We ran HSE06 on V_O with added S near the a-HfO₂/a-In₃GaZn₂O₈ interface (distance from interface 1 into the amorphous In₃GaZn₂O₈: 0.5 Å) (remark: one site in one model; shallow levels aren't counted; includes a wider rearrangement of the stack) and found that its equilibrium charge state for EF = E_VBM of a-In₃GaZn₂O₈ is 4 e and its stable charge state at the CBM of amorphous In₃GaZn₂O₈ is 0.00 e.

When V_O with added N near the a-Al₂O₃/a-In₃GaZn₂O₈ interface (distance from interface 1 into the amorphous In₃GaZn₂O₈: 2.6 Å) is calculated with r2SCAN (remark: one site in one model; shallow levels aren't counted; includes a wider rearrangement of the stack), the equilibrium charge state for EF = E_VBM of a-In₃GaZn₂O₈ is 3 e and the stable charge state at the CBM of amorphous In₃GaZn₂O₈ is -1 e.